crystal  system  theory  remark  result
Al–F bond cleavage (Al(N(CH3)2)3F* → Al(N(CH3)2)3* + F*) on the Al/Ru termination of RuAl(110)  -  harmonic transition-state theory on RPBE//rev-vdW-DF2  a much lower path may exist  log10 of the forward rate constant in s⁻¹ (200 °C) 5.2; log10 of the forward rate constant in s⁻¹ (300 °C) 6.8; log10 of the forward rate constant in s⁻¹ (400 °C) 7.9; log10 of the backward rate constant in s⁻¹ (300 °C, per site at unit coverages) 7.9
surface step MoOF4* + Si* → MoOF3* + SiF* on an Mo(110) slab carrying 10.7 preadsorbed Si atoms per nm²  in-plane cell area 1.12 nm²  harmonic transition-state theory on rev-vdW-DF2  this method missed its lab check on clean surfaces' barriers; an adsorbed state may be short-lived; a lower path, on which other bonds change too, may exist; the barrier may be too low, as DFT didn't follow the whole path; DFT didn't follow the whole path; may be too fast, as any rise to the separated fragments isn't counted  log10 of the forward rate constant in s⁻¹ (200 °C, per site at unit coverages) 6.6; log10 of the forward rate constant in s⁻¹ (300 °C, per site at unit coverages) 7.6; log10 of the forward rate constant in s⁻¹ (400 °C, per site at unit coverages) 8.3
reaction Si3H8* → SiH3SiH2* + SiH3* on Ni/Si-terminated NiSi(111) precovered with 1.9 Me-amd per nm²  1.54 nm² cell, Me-amd: N,N'-dimethylacetamidinate  harmonic transition-state theory on optB88-vdW//rev-vdW-DF2  the same calculation in rev-vdW-DF2 missed its lab check on clean surfaces' barriers; the layer rearranges into a higher form than its reference, and a lower one may exist; an adsorbed state may be short-lived; it may split as it lands; the search may have missed a lower arrangement of the layer; the barrier may be far too high, as the top wasn't joined to the reactant; no saddle, as the path falls straight to the products  log10 of the forward rate constant in s⁻¹ (200 °C) 5.8; log10 of the forward rate constant in s⁻¹ (300 °C) 6.8; log10 of the forward rate constant in s⁻¹ (400 °C) 7.5
IrCl3* dissociation to IrCl2* + Cl* on O/Ir(111) with 9.7 O atoms/nm²  A = 1.03 nm²  harmonic transition-state theory on rev-vdW-DF2  this method missed its lab check on clean surfaces' barriers; the layer rearranges into a higher form than its reference, and a lower one may exist; the search may have missed a lower arrangement of the layer; may be too fast, as any rise to the separated fragments isn't counted  log10 of the forward rate constant in s⁻¹ (200 °C) 7.9; log10 of the forward rate constant in s⁻¹ (300 °C) 8.9; log10 of the forward rate constant in s⁻¹ (400 °C) 9.6; log10 of the reaction probability per collision from the gas (300 °C, if the layer doesn't block it) 0.0
splitting of adsorbed SiH2CH3 into adsorbed SiHCH3 and one hydrogen adatom on the silicon-terminated (210) face of HfSi (axis lengths b < c < a)  -  harmonic transition-state theory on optB88-vdW//rev-vdW-DF2  the same calculation in rev-vdW-DF2 missed its lab check on barriers  log10 of the forward rate constant in s⁻¹ (200 °C) 10.5; log10 of the forward rate constant in s⁻¹ (300 °C) 11.0; log10 of the forward rate constant in s⁻¹ (400 °C) 11.3; log10 of the backward rate constant in s⁻¹ (300 °C, per site at unit coverages) 11.6
reaction Al(acac)Cl2* → AlCl2* + acac* on Al/Cu-terminated η2-CuAl(001) (axes b < c < a)  acac: acetylacetonate  harmonic transition-state theory on optB88-vdW//rev-vdW-DF2  the same calculation in rev-vdW-DF2 missed its lab check on barriers; the saddle has no imaginary mode on a rigid slab; the barrier may be too low, as DFT didn't follow the whole path  log10 of the forward rate constant in s⁻¹ (200 °C) -3.0; log10 of the forward rate constant in s⁻¹ (300 °C) -0.2; log10 of the forward rate constant in s⁻¹ (400 °C) 1.9; log10 of the backward rate constant in s⁻¹ (300 °C, per site at unit coverages) 6.4; log10 of the reaction probability per collision from the gas (300 °C) 0.0
reaction Ni(tmeda)Cl2* → Ni(CH3N(CH2)CH2CH2N(CH3)CH3)Cl2* + H* on Al/Ni-terminated NiAl(110) precovered with 3.0 CH3CH(CH2)CH3 per nm²  1.64 nm² cell, tmeda: tetramethylethylenediamine  harmonic transition-state theory on optB88-vdW//rev-vdW-DF2  the same calculation in rev-vdW-DF2 missed its lab check on clean surfaces' barriers; the barrier may be far too high, as the path may not begin at the reactant's lowest pose; the barrier may be too low, as DFT didn't follow the whole path; may be too fast, as any rise to the separated fragments isn't counted  log10 of the forward rate constant in s⁻¹ (200 °C) -7.5; log10 of the forward rate constant in s⁻¹ (300 °C) -4.1; log10 of the forward rate constant in s⁻¹ (400 °C) -1.8; log10 of the reaction probability per collision from the gas (300 °C, if the layer doesn't block it) -7.4
reaction Hf(MeCp)2(NH)* → Hf(MeCp)(NH)* + (MeCp)* on Hf/N-terminated HfN(100)  -  harmonic transition-state theory on optB88-vdW//rev-vdW-DF2  the same calculation in rev-vdW-DF2 missed its lab check on barriers; an adsorbate's ring lies on the surface, and has nearly left its metal  log10 of the forward rate constant in s⁻¹ (200 °C) 11.0; log10 of the forward rate constant in s⁻¹ (300 °C) 11.4; log10 of the forward rate constant in s⁻¹ (400 °C) 11.7
the reaction Co(iPr-dad)2* → Co(iPr-dad)* + iPr-dad* on Co/Si-terminated CoSi(100) precovered with 15.4 Si per nm²  1.56 nm² cell, iPr-dad: 1,4-diisopropyl-1,4-diazabutadiene  harmonic transition-state theory on optB88-vdW//rev-vdW-DF2  the same calculation in rev-vdW-DF2 missed its lab check on clean surfaces' barriers; the surface itself rearranges; an adsorbed state may be short-lived; the barrier may be far too high, as the path may not begin at the reactant's lowest pose; the layer is metastable; only an estimate, as no saddle converged  log10 of the forward rate constant in s⁻¹ (200 °C) 4.8; log10 of the forward rate constant in s⁻¹ (300 °C) 6.0; log10 of the forward rate constant in s⁻¹ (400 °C) 6.8
the reaction Ru(chd)(CO)3* + O* → Ru(CO)3* + cyclo[CH(O)CH2CH2CHCHCH]* on Ru(10-11)  chd: 1,3-cyclohexadiene  harmonic transition-state theory on RPBE//rev-vdW-DF2  only an estimate, as no saddle converged  log10 of the forward rate constant in s⁻¹ (200 °C, per site at unit coverages) -9.9; log10 of the forward rate constant in s⁻¹ (300 °C, per site at unit coverages) -5.9; log10 of the forward rate constant in s⁻¹ (400 °C, per site at unit coverages) -3.1
the reaction CH3CH2OH* → CH2CH2OH* + H* on Rh(111) precovered with 1.9 (MeCp) per nm²  1.57 nm² cell  harmonic transition-state theory on optB88-vdW//rev-vdW-DF2  the same calculation in rev-vdW-DF2 missed its lab check on clean surfaces' barriers  log10 of the forward rate constant in s⁻¹ (200 °C) 4.5; log10 of the forward rate constant in s⁻¹ (300 °C) 5.8; log10 of the forward rate constant in s⁻¹ (400 °C) 6.7; log10 of the backward rate constant in s⁻¹ (300 °C, per site at unit coverages) 6.8
reaction HCl* → Cl* + H* on Ni-terminated δ-Ni2Si(100) (axes b < a < c) precovered with 2.9 PF3 per nm²  in-plane cell area 1.05 nm²  harmonic transition-state theory on RPBE//rev-vdW-DF2  -  log10 of the forward rate constant in s⁻¹ (200 °C) 12.7; log10 of the forward rate constant in s⁻¹ (300 °C) 12.8; log10 of the forward rate constant in s⁻¹ (400 °C) 12.8; log10 of the backward rate constant in s⁻¹ (300 °C, per site at unit coverages) 4.3